First-principles data

compound  symmetry  system  functional  remark  result
lone Mo adatom on an In-doped Mo(110) surface (1/4 of top-layer sites substituted)  -  -  r²SCAN+rVV10  this method missed its lab check on metal adatoms; the added element's arrangement is assumed  adsorption energy referenced to the isolated gas-phase atom (negative if bound) -4.554 eV
intermediate in the aqueous cleavage of the Si-O bond of Si(CH3)(OH)2-OSiH3 (a cluster model of a low-k organosilicate) by HO2⁻ (keeping its O-O bond)  -  3 further explicit waters, etchant at 1 mol/L, associative path; at this point: adduct  B3LYP-D4/C-PCM  -  silicon–oxygen separation along the bond to the leaving group 1.761 Å
Al4Ca  I4/mmm  antisite disorder, long-range order parameter 0.00, where 1 is ordered and 0 random, atoms at rest, averaged over directions  LDA + Kubo-Greenwood on PBEsol geometries  not checked against measurements; the lattice partly rebuilt itself on relaxing; a cell changed shape, which a film might not allow  residual (zero-temperature) resistivity 82.7 micro-ohm cm
slab model of the monoclinic ZrO<sub>2</sub> (001) surface (P21/c, free-standing, 4 cation layers)  -  lateral cell dimensions optimized, as-cut areas used, no adsorbates  r²SCAN on r²SCAN+rVV10 geometries  not checked against measurements; the film left that phase as it relaxed, and what it became depends on the search  slab energy in excess of the bulk crystal divided by the total area of both surfaces 1.011 J m⁻²; E − E(bulk monoclinic P21/c) 423.7 meV per cation; magnitude of the vacuum-level offset between the two faces 0.00 eV
gas-phase dissociative electron attachment e⁻ + furan → C4H3O (SMILES [c]1ccoc1) + H⁻  -  -  PBE0-D3(BJ)//ωB97X-D3(BJ)  not checked against measurements  thermochemical onset at 0 K 4.41 eV
PH2 adsorbed on Al/Co-terminated CoAl(110)  -  -  RPBE//rev-vdW-DF2  the same calculation in rev-vdW-DF2 missed its lab check  reaction energy of formation from gaseous PH<sub>3</sub> and gaseous H<sub>2</sub> -1.53 eV
cleavage of the Ge–O bond in GeH<sub>3</sub>-OH by aqueous HF  -  3 extra explicit H2O, [etchant] = 1 M, associative pathway  LC-ωPBE-D3(BJ)/SMD//B3LYP-D4  this method missed its lab check; the change with temperature is unreliable  common logarithm of the transition-state theory (TST) rate per bond per second in 1 molar etchant at 80 °C 2.0
anosovite-type N<sub>5</sub>Ta<sub>3</sub>  -  molybdenum in an interstitial position, atoms exchanged with reservoirs of the pure elements  HSE06  a lower state may be missing; a hybrid suits this metal reservoir poorly; not checked against measurements  defect formation energy at the valence band maximum (q = 0) 1.59 eV
Si3Ge (P-4m2) with As on 6.25% of the Ge sites (7.5×10²⁰ cm⁻³)  -  ordered alloy, periodic array of neutral dopants, at the undoped r2SCAN lattice, no spin-orbit coupling  HSE06 on r²SCAN geometries  not checked against measurements; the sampled k-points may miss some valleys  E<sub>F</sub> relative to the CB edge 0.459 eV
surface reaction AlBr<sub>2</sub>I* → AlBrI* + Br* on the Al-terminated γ-TiAl(110) surface  -  -  rev-vdW-DF2  this method puts whole depositions too far uphill  reaction energy relative to isolated adsorbed species, without coadsorbate interactions 0.02 eV
chlorine-assisted abstraction N<sub>2</sub>H<sub>4</sub>* + Cl* → NH<sub>2</sub>NH* + HCl* on Ru(0001) precovered with 6.9 Cl per nm²  -  periodic surface cell of 1.02 square nanometres  r²SCAN+rVV10//rev-vdW-DF2  the same calculation in rev-vdW-DF2 missed its lab check on clean surfaces' barriers; the barrier may be too high, as the path starts above the reactants' lowest state  energy barrier measured from the isolated adsorbed reactants 1.72 eV
amorphous indium gallium zinc oxide with an atomic ratio of In:Ga:Zn = 1:1:2  -  In atom (bonded to 5 O; to 6 O without the defect; 3.26 Å from the defect) at an O vacancy holding two H (charge 0; as two H on metals; the missing O was bonded to 3 In and 1 Zn; nearest metals In at 2.1 Å, Zn at 2.3 Å, In at 2.5 Å, In at 2.6 Å and Zn at 3.4 Å)  LAK on r²SCAN geometries  such values missed their lab check, which had only other elements; a learned potential made the glass; includes a lasting rearrangement of the glass  C_Q(¹¹⁵In) -223 MHz
monoclinic HfO2  P21/c  N on O's site, on the O site with 4 Hf neighbours at a mean 2.20 Å, net spin 1 μB at charge 0 and 0 μB at charge -1, in a metastable form at charge 0  r2SCAN  one charge is never the lowest (negative U); from an extrapolated curve; such barriers missed their lab check, and real ones can be far lower  electron capture barrier from Marcus theory (initial charge state 0) 1.82 eV
a-InGaZnO<sub>4</sub> with OH coverage of 6.9 nm⁻²  -  Al atom (in C3H8AlO2; bonded to 2 O, and to 2 O of the surface) of the adsorbed product of the step O-AlMe(OiPr)* + H2O → O-Al(OH)(OiPr)* + CH4 (earlier: AlMe2(OiPr) monomer binds at O-H and loses Me as CH4), adsorbed at a surface density of 0.86 × 10¹⁴ per cm²  HSE06 ΔSCF on r²SCAN+rVV10 geometries  not checked against measurements; one small patch, and a learned potential made the glass; the surface is metastable, as it has a lower form; the product may have lower forms  Al 2p3/2 CLS (ref. Al bonded to O and 2 C in gas-phase DMAI) -0.82 eV
aqueous [CeF6]²⁻  -  octahedral, singlet  ωB97M-V/SMD//B3LYP-D4 with no outer waters  -  Ce–F Wiberg bond index 0.77
alpha-quartz O<sub>2</sub>Si  -  oxygen vacancy next to a silicon vacancy, total spin moment of 1 μB in the +1 charge state and 0 μB in the 0 charge state  HSE06  one charge is never the lowest (negative U); from an extrapolated curve; such barriers missed their lab check, and real ones can be far lower  classical barrier to hole trapping by the defect in charge state 0, from configuration-coordinate curves 0.04 eV; Marcus hole-capture barrier, q = 0 0.06 eV
one fluorine atom introduced into the amorphous Ti<sub>37</sub>Al<sub>27</sub>C<sub>36</sub> structure  -  ensemble average over cells  r2SCAN  not checked against measurements; a cell of the glass isn't fully settled; a learned potential made the glass  zero-point correction to the activation energy of permeation (from F2 gas) 0.01 eV
dissociation of adsorbed CH<sub>3</sub>CH into adsorbed CH<sub>3</sub>C and H on Rh(111)  -  -  optB88-vdW//rev-vdW-DF2  not checked against measurements  reaction energy relative to isolated adsorbed species, without coadsorbate interactions -0.76 eV
Si<sub>0.5</sub>Ge<sub>0.5</sub>(100)-(2×1) slab with one H adsorbed on each atom of the surface dimers  -  full inhibitor layer of (dimethylamino)trimethylsilane (bound by SiMe3(NMe2) + H* → SiC3H9* + C2H7N), 1.22 nm² supercell, coverage of 2.4 molecules/nm²  r²SCAN+rVV10  this method missed its lab check on layers' densities and losses; this layer may not form  layer-averaged reaction energy per molecule 0.03 eV; reaction energy of re-inserting the least stable molecule into the layer 0.21 eV
gas-phase reaction Hf(OMe)4(PMe3) → Hf(OMe)4 + PMe3  -  -  PBE0-D3(BJ)  -  Hf-P bond length to the leaving ligand in the reactant 2.836 Å; Wiberg-Mayer bond order to the leaving group (total) 0.34; reciprocal of the compliance constant of the bond that breaks 55 N/m; net Bader charge on the leaving group in the reactant 0.11 e; D<sub>e</sub> (frozen fragment geometries) 95 kJ/mol
amorphous Ta2O5 with 4.7 OH per nm²  -  reaction O-H* + Hf(NMe2)4 → O-Hf(NMe2)3* + HNMe2 (Hf(NMe2)4 = tetrakis(dimethylamido)hafnium) at a full inhibitor layer of butanethiol (bound by BuSH + OH* → C4H9S* + H2O; 3.1 per nm²), less one molecule per cell,, 1.27 nm² cell, gas at 10 Pa  transition-state theory on r²SCAN+rVV10  not checked against measurements; an upper limit; one patch of a glass that a learned potential made; the slab has a lower form; with estimated vibrations  log10 of the reactive sticking probability at 250 °C 0.0
aqueous equilibrium [Ag(NH3)2]⁺ + NH3 ⇌ [Ag(NH3)3]⁺  -  -  ωB97M-V/SMD//B3LYP-D4 with 12 explicit outer waters plus a DLPNO-CCSD(T) correction found without them  the same calculation in ωB97M-V/SMD missed its lab check; the method's mean absolute error on like measurements is 2.3 log units  log10 of the complex formation constant at 25 °C 0.6
Hf(NEt2)4 adsorbed on TiN(111), with a full layer of O in the places of the next N, and H on one O in three  -  coverage 0.62 per nm², intact  r²SCAN+rVV10  an idealized termination; at best metastable, as a reacted form is lower in r2SCAN+rVV10  closest H···N hydrogen-bonding contact, surface O-H as donor 1.68 Å; largest change in Hf-N bond length on adsorption 0.113 Å; largest change in C-N bond length on adsorption 0.023 Å; largest change in carbon-carbon bond length on adsorption -0.012 Å
La in place of Zr paired with a vacancy of O at the 180° domain wall on (010) in polar orthorhombic (Pca21) ZrO2  -  with the tetragonal pattern kept and the polar layers in register, charge +1, defect at (0, 0, 0) and (-0.25, -0.25, 0.25) of the non-polar parent's cell, 3-fold O site, one defect per 54 Å² of wall  r²SCAN+rVV10  the defect changes its form as the wall passes  distance from La to its nearest bonded neighbor at the lowest-energy domain-wall site 2.28 Å; La Bader charge at the energetically favored wall site 2.13 e